Simulation summary

According to DFT (PBEsol), Rb2AuCl in R-3m has a volume of 37.7 Å³ per atom.